Computed values

Q: What does r2SCAN-D4//ωB97X-D3(BJ) give for the gas-phase insertion Pt(CH3)2(cod) + SiF2 → Pt(SiF2CH3)(CH3)(cod) (cod: 1,5-cyclooctadiene) (remark: the same calculation in ωB97M-V missed its lab check on transition metals' reaction enthalpies)?
A: The reaction enthalpy at 298 K is -270.6 kJ/mol.

Task: estimate the ωB97M-V/SMD//B3LYP-D4 result for the second transition state in the aqueous cleavage of the Si-O bond of Si(CH=CH2)(OH)2-OSiH3 (a cluster model of a low-k film or a silane's monolayer) by HF with H3O⁺ (3 further explicit waters, etchant at 1 mol/L, its parts already together, associative path; at this point: H transfer).
Answer: Si-O Wiberg bond order (bond to the leaving group) 0.42, intrinsic atomic orbital charge on the central Si 1.82 e and intrinsic atomic orbital charge on the leaving O -0.90 e

Task: estimate the PBE0-D3(BJ) result for the gas-phase reaction PH2Ph → PH + C6H6 (remark: not checked against measurements; a structure keeps a stray imaginary mode).
Answer: reaction enthalpy at 298 K 195.6 kJ/mol and reaction entropy at 298 K and 1 bar 119 J/(mol K)

Task: estimate the optB88-vdW//rev-vdW-DF2 result for formation of cyclo[CCCH(O)CHCHCH]* and H* from cyclo[CCHCH(O)CHCHCH]* on the Ir(211) facet (remark: the same calculation in rev-vdW-DF2 missed its lab check).
Answer: activation barrier from the adsorbed reactant 0.62 eV

Q: What does r2SCAN+rVV10 give for a neutral Pb atom on Si's site in H-terminated Si(001)-(2×1) under −3.0% biaxial strain (simulation cell of area 2.22 nm²) (remark: its k-points omit Γ, so the gap may be too wide)?
A: The highest occupied level of the slab (with Pb in the sixth atomic layer, relative to vacuum) is -4.84 eV, the lowest unoccupied level of the slab (with Pb in the sixth atomic layer, relative to vacuum) is -3.75 eV, the highest occupied level of the slab (with Pb in the ninth atomic layer, relative to vacuum) is -4.83 eV and the lowest unoccupied level of the slab (with Pb in the ninth atomic layer, relative to vacuum) is -3.75 eV.

Q: What does HSE06 on r2SCAN+rVV10 geometries give for perovskite BaZrO3 with 4 Ca for Ba in 8 formula units (one quasi-random cell, stress-free) (remark: not checked against measurements; the perovskite cell's tilts and polarity may come from its cation order)?
A: The energy relative to 0.5 perovskite BaZrO3 + 0.5 perovskite CaZrO3 is 184.6 meV per formula unit.

Q: What does r2SCAN-D4//PBE0-D3(BJ) give for the gas-phase reaction ZnH(NiPr2) → ZnH(NHiPr) + propene (remark: not checked against measurements)?
A: The activation enthalpy at 298 K (one step) is 252.2 kJ/mol.

Q: What does LAK on r2SCAN geometries give for an O atom (of a hydroxyl; neighbours Ga at 1.91 Å (which has 5 O), In at 2.24 Å (6 O); H at 0.967 Å; 0.97 Å from the defect) at an O vacancy holding two H (charge +2; as one H on metal and a hydroxyl; the missing O was bonded to 2 In and 1 Zn; nearest metals In at 1.9 Å, Zn at 2.3 Å, In at 2.6 Å, Ga at 2.9 Å and Ga at 3.3 Å) in a-In–Ga–Zn–O with cation ratio In:Ga:Zn = 3:2:1 (remark: such values missed their lab check; a learned potential made the glass)?
A: The quadrupole coupling C_Q of ¹⁷O is -7.79 MHz and the field-gradient asymmetry η is 0.71.

Task: estimate the r2SCAN+rVV10+SOC result for O-doped puckered GeSe monolayer, O on the Se sublattice, free-standing (remark: an unsure charge correction; such values missed their lab check).
Answer: transition level above valence band (+2/0) -0.83 eV, transition level below conduction band (+2/0) 2.40 eV, transition level relative to the vacuum level (+2/0) -5.80 eV, transition level above valence band (0/-2) 1.66 eV, transition level below conduction band (0/-2) -0.10 eV and transition level relative to the vacuum level (0/-2) -3.31 eV

Task: estimate the harmonic transition-state theory on rev-vdW-DF2 result for the reaction AlClI2* → AlClI* + I* on Al/Ir-terminated IrAl(110) (remark: this method missed its lab check on barriers).
Answer: log10 of the forward rate constant in s⁻¹ (200 °C) 12.1, log10 of the forward rate constant in s⁻¹ (300 °C) 12.1, log10 of the forward rate constant in s⁻¹ (400 °C) 12.2, log10 of the backward rate constant in s⁻¹ (300 °C, per site at unit coverages) 11.7 and log10 of the reaction probability per collision from the gas (300 °C) 0.0

Q: What does HSE06 on r2SCAN+rVV10 geometries give for polar orthorhombic (Pca21) Hf0.5Zr0.5O2 with Ca on 3.12% of the cation sites and compensating vacancies on 1.56% of the O sites (clamped to the polar phase's (111) plane at +3% biaxial strain, in its own lowest orientation, one quasi-random Zr16Hf15CaO63 cell) (remark: not checked against measurements)?
A: The energy relative to the polar Pca21 film is 0.0 meV per formula unit.

Task: estimate the r2SCAN meta-GGA result for an Al self-interstitial (Alᵢ) in AuAl intermetallic [P2₁/m, monoclinic] (Al-Al dumbbell on Al's site, oriented about ⟨010⟩, cell with β = 92°).
Answer: relaxation volume (96-site supercell) 18.6 Å³ and Bader charge of the interstitial Al atom 1.73 e

Task: estimate the HSE06 (relaxed in HSE06) + transition-state theory with r2SCAN prefactors result for an interstitial H2 molecule in amorphous InGaZnO4 of low density (4.75 g/cm³) (mean over sites beside voids) (remark: a learned potential made the glass; not checked against measurements).
Answer: log10 of the lowest-barrier hop's rate per second (charge 0, from H2 to one H on metal and a hydroxyl, at 100 °C) 6.9, log10 of the lowest-barrier hop's rate per second (charge 0, from H2 to one H on metal and a hydroxyl, at 250 °C) 8.2 and log10 of the lowest-barrier hop's rate per second (charge 0, from H2 to one H on metal and a hydroxyl, at 400 °C) 8.8

Q: What does HSE06 (relaxed in HSE06) give for an O vacancy holding two H in amorphous In-Ga-Zn oxide (In:Ga:Zn = 2:1:2) (remark: a learned potential made the glass; not checked against measurements)?
A: The standard deviation over sites of the reaction energy per H of filling the vacancy from H2 gas (charge 0 when empty and 0 when filled, Fermi level at the conduction band minimum) is 0.20 eV and the standard deviation over sites of the reaction energy per H of filling the vacancy from H2 gas (charge +2 when empty and 0 when filled, Fermi level at the conduction band minimum) is 0.29 eV.

Q: What does r2SCAN+rVV10 give for a surface O atom (bonded to Hf, and to Si of the adsorbate; accepting an H bond from O; 0.1 Å above the adsorbate-free surface's top heavy atom) beside reacted Si(nPr)Cl3 (split into C3H7Cl2Si (on O) and Cl (on Hf)) on amorphous HfO₂ surface with OH at an areal density of 6.7 nm⁻² (adsorbed at an areal density of 0.84/nm²) (remark: one small patch, and a learned potential made the glass; other products may be lower)?
A: The bond length O-Hf is 2.14 Å, the bond length O-Si (to the adsorbate) is 1.61 Å and the hydrogen-bond length from H to its acceptor (accepted from O) is 1.50 Å.

Q: What does RPBE give for the (336̄2) twin boundary of WC (WC structure) (remark: not checked against measurements)?
A: The work of separation is 3.86 J/m².